First-principles data

| Formula | Symmetry | Case | Method | Result |
|---|---|---|---|---|
| VCo2NiSi5(100) | Imm2 | 7.5 Å thin film | DFT (PBEsol) | density of states N(E) averaged over approximately EF ± 0.2 eV 0.407 states/eV per atom |
| ScHfZnIn | P4mm | - | DFT (PBEsol) | density of states N(E) averaged over approximately EF ± 0.2 eV 0.726 states/eV per atom; mean magnitude of the group velocity on the Fermi surface 2.470 10⁵ m/s; arithmetic mean of the Voigt and Reuss shear moduli 38.45 GPa; VRH Young's modulus 101.8 GPa; elastic stiffness coefficient c11 136.7 GPa; elastic stiffness coefficient c12 60.29 GPa |
| TaPt2 | I4/mmm | - | DFT (PBEsol) | density of states N(E) averaged over approximately EF ± 0.2 eV 0.411 states/eV per atom; mean magnitude of the group velocity on the Fermi surface 5.132 10⁵ m/s; arithmetic mean of the Voigt and Reuss shear moduli 74.00 GPa; VRH Young's modulus 203.9 GPa; elastic stiffness coefficient c11 321.6 GPa; elastic stiffness coefficient c12 299.8 GPa |
| BaAuZnIn | R3m | - | DFT (r2SCAN) | density of states N(E) averaged over approximately EF ± 0.2 eV 0.740 states/eV per atom; mean magnitude of the group velocity on the Fermi surface 3.897 10⁵ m/s |